Q: What does HSE06 give for Y4CuTe3 in Cmmm?
A: The phonon MFP at 50% of cumulative κ_L at 300 K from the HSE06 Boltzmann transport equation is 18.0 nm and the Γ_4ph/Γ_total of heat-carrying modes (300 K, BTE, HSE06) is 13.4 %.

Task: estimate the r2SCAN+U result for the (100) surface of BeGa2O4 in Pnma.
Answer: surface energy σ 1.64 J/m²

Task: estimate the r2SCAN+rVV10 result for Cd2ZnTe2Se in P3m1 (temperature: 300).
Answer: c-axis κ_lat at 300 K from first-principles Boltzmann transport (r²SCAN) 3.35 W/m-K

In experiments on ZnO (P63mc), the saturation moment per atom is 0.0045 μB (298 K, defect-induced, 480 nm sputtered oxygen-tuned film; thicker films diamagnetic, SQUID magnetometry).
Q: What does r2SCANh give for wurtzite ZnO?
A: The net spin moment is 0.00 μ_B/atom.